Compound & Symmetry & Functional & Result \\
\hline
Ba4Ga4SnSe12 & P-421c & r2SCAN+rVV10 & electron DOS effective mass 0.97 m_0; effective density of states in the conduction band at room temperature 2.4e+19 cm^-3; energy separation between the two lowest conduction bands 0.10 eV; hole effective mass 4.1 m_0; density-of-states mass md* for holes 8.6 m_0; NV (300 K) 6.3e+20 cm^-3 \\
Ba2ScHO3 & P4/nmm & r²SCAN & electron DOS effective mass 0.92 m_0; effective density of states in the conduction band at room temperature 2.2e+19 cm^-3; energy separation between the two lowest conduction bands 0.59 eV; hole effective mass 2.6 m_0; density-of-states mass md* for holes 5.9 m_0; NV (300 K) 3.6e+20 cm^-3 \\
orthorhombic CaV2O5 & Pmmn & r2SCAN+U & electron DOS effective mass 11 m_0; effective density of states in the conduction band at room temperature 9.2e+20 cm^-3; E(next same-spin CB) − E(lowest CB) 0.00 eV; hole effective mass 6.8 m_0; density-of-states mass md* for holes 17 m_0; NV (300 K) 1.7e+21 cm^-3 \\
tetragonal Ba3EuBr8 & I4/mmm & r2SCAN+rVV10 & electron DOS effective mass 0.42 m_0; effective density of states in the conduction band at room temperature 6.9e+18 cm^-3; E(next same-spin CB) − E(lowest CB) 0.36 eV; energy offset to the CBM of the other spin channel 0.12 eV; density-of-states mass md* for holes 17 m_0; NV (300 K) 1.8e+21 cm^-3 \\
Fr3Li2F5 & Fmm2 & r²SCAN & electron DOS effective mass 0.42 m_0; effective density of states in the conduction band at room temperature 6.8e+18 cm^-3; energy separation between the two lowest conduction bands 0.73 eV; hole effective mass 1.8 m_0; density-of-states mass md* for holes 4.2 m_0; NV (300 K) 2.1e+20 cm^-3 \\
triclinic Ca2MoN3 & P-1 & r²SCAN & electron DOS effective mass 1.6 m_0; effective density of states in the conduction band at room temperature 5.1e+19 cm^-3; energy separation between the two lowest conduction bands 0.57 eV; hole effective mass 2.0 m_0; density-of-states mass md* for holes 3.1 m_0; NV (300 K) 1.4e+20 cm^-3 \\
ZnNiMnF6 & P-31c & r2SCAN+U & electron DOS effective mass 0.31 m_0; effective density of states in the conduction band at room temperature 4.2e+18 cm^-3; E(next same-spin CB) − E(lowest CB) 0.56 eV; energy offset to the CBM of the other spin channel 0.37 eV; hole effective mass 4.6 m_0; density-of-states mass md* for holes 4.8 m_0 \\
monoclinic Ba2UO2(PO4)2 & C2/m & r²SCAN & electron DOS effective mass 44 m_0; effective density of states in the conduction band at room temperature 7.3e+21 cm^-3; energy separation between the two lowest conduction bands 0.18 eV; hole effective mass 5.6 m_0; density-of-states mass md* for holes 7.6 m_0; NV (300 K) 5.3e+20 cm^-3 \\